Task: estimate the r²SCAN on HSE06 geometries result for B on N's site next to C on N's site in h-BN (P63/mmc) (at the measured lattice, charge 0, spin 1/2, about C1 symmetry, nucleus: N with 3 B at 1.47 to 1.48 Å, 2.76 Å from the atom with the most spin) (remark: the sign means little, as η is near 1).
Answer: ¹⁴N NQCC -0.41 MHz

Q: What does r²SCAN on HSE06 geometries give for Li(Al)–Si(Al) in aluminum nitride (AlN) (charge 0, spin 1/2, about C1 symmetry, nucleus: N with 4 Al at 1.89 to 1.91 Å, 2.89 Å from the atom with the most spin)?
A: The ¹⁴N NQCC is 0.21 MHz and the spin density integrated over the atom's Voronoi cell is 0.045 electrons.

Q: What does r²SCAN on HSE06 geometries give for Mg on In's site next to N on O's site in bixbyite In2O3 (Ia-3) (charge +1, spin 1/2, on the In site with 6 O at a mean 2.19 Å, about C1 symmetry, nucleus: N with 1 O at 1.37 Å, 2 In at 2.27 to 2.29 Å and 1 Mg at 2.34 Å, part of the defect and with the most spin)?
A: The ¹⁴N NQCC is -5.66 MHz and the spin density integrated over the atom's Voronoi cell is 0.670 electrons.

Task: estimate the DD-PBE0 on HSE06 geometries result for C(O)–N(O) in hafnia (HfO₂) (Pca2₁) (charge 0, spin 1/2, on the O site with 4 Hf at a mean 2.18 Å and the O site with 4 Hf at a mean 2.18 Å, about C1 symmetry, nucleus: N with 1 C at 1.45 Å and 4 Hf at 2.13 to 2.53 Å, part of the defect, 1.45 Å from the atom with the most spin) (remark: the electron may be partly the host's own; the sign means little, as η is near 1).
Answer: ¹⁴N NQCC -2.72 MHz

Task: estimate the r²SCAN on HSE06 geometries result for Co on Si's site in Si2N2O (Cmc21) (charge +1, spin 3, about C1 symmetry, nucleus: N with 2 Si at 1.72 to 1.73 Å and 1 Co at 1.80 Å, 1.8 Å from the atom with the most spin).
Answer: ¹⁴N NQCC -0.51 MHz and spin density integrated over the atom's Voronoi cell 0.466 electrons

Task: estimate the r²SCAN on HSE06 geometries result for Ca(Zr)–N(O) in monoclinic zirconium dioxide (P2₁/c) (charge +2, spin 1/2, on the O site with 3 Zr at a mean 2.09 Å, about C1 symmetry, nucleus: N with 2 O at 1.33 to 1.37 Å, 2 Zr at 2.48 to 2.58 Å and 1 Ca at 2.94 Å, part of the defect and with the most spin).
Answer: ¹⁴N NQCC 4.92 MHz and spin density integrated over the atom's Voronoi cell 0.632 electrons

Task: estimate the r²SCAN on HSE06 geometries result for Mn(Ga)–Sn(Ga) in gallium nitride (GaN) (charge 0, spin 5/2, about C1 symmetry, nucleus: N with 2 Ga at 1.92 to 1.93 Å, 1 Sn at 2.00 Å and 1 Mn at 2.09 Å, 2.09 Å from the atom with the most spin).
Answer: ¹⁴N NQCC -1.74 MHz and spin density integrated over the atom's Voronoi cell 0.076 electrons

Q: What does r²SCAN on HSE06 geometries give for In(Sn)–N(O) in rutile tin dioxide (charge +3, spin 1/2, about C1 symmetry, nucleus: N with 2 O at 1.34 to 1.36 Å and 1 In at 2.29 Å, part of the defect and with the most spin)?
A: The ¹⁴N NQCC is 4.93 MHz and the spin density integrated over the atom's Voronoi cell is 0.586 electrons.